Simulation summary

formula & symmetry & case & theory & remark & ionization potential [eV] & observed \\
\hline
NaO(010) slab & Immm, #71 & 19.4 Å slab & r2SCAN+rVV10 & - & 4.05 & - \\
Mo2SSe2Te & - & Br(S) center in a sheet, 25% Br doping & HSE & doubtful & 4.28 & - \\
YWN3(100) slab & Ama2, #40 & 3.7 Å slab & HSEsol & - & 4.93 & - \\
GaAl4As2Sb3(010) slab & Cm, #8 & 8.4 Å slab & HISS+SOC & - & 5.58 & - \\
YHSe2 & - & V(Se)⁰ center (3-fold site) in a sheet, 32 atoms per supercell & GGA-PBEsol & doubtful & 6.04 & - \\
Sb2SeTe2 & C2/m, #12 & freestanding sheet, thickness of 2 layers & HSE & - & 5.06 & - \\
Pb4Cd2S3Se3(010) slab & C2/m, #12 & 18.5 Å slab & r²SCAN & - & 4.51 & - \\
GaS(100) slab & Pnnm, #58 & 10.4 Å slab & r²SCAN & - & 5.85 & GaS (P63/mmc): ionisation energy = 6.5 eV \\
LiZnPO4 & I-4 & (100) surface, 11.8 Å film & SCAN & - & 7.99 & - \\
Cd5SSe3Te(11-20) slab & R3m, #160 & 8.6 Å slab & HSE12s & - & 6.18 & - \\
GaAl3As2Sb2 & P3m1 & (11-20) surface, 4.2 Å film & DFT-LDA & - & 5.45 & - \\
Cs3K2AuAs2 & - & (11-20)-oriented slab, around 9 Å in thickness, indices relative to the ordered structure's axes & GGA-PBEsol & - & 2.31 & - \\